DFT results

trigonal TaWC₂ (P3m1) by LDA -> N(E) within ~0.4 eV of EF 0.603 states/eV per atom
Ti2Te2P, sheet by SCAN (remark: doubtful: it includes the strain energy of another functional's geometry) -> formation energy -1.0 eV per atom